Calculated properties

Compound	Space group	Method	Remark	Energy of mixing from La2SeSTe4 and La2MoSTe4 in the Amm2 structure [meV/atom]
La₄MoSeS₂Te₈	Cm, #8	optB88-vdW	doubtful: it includes the strain energy of another functional's geometry	10.96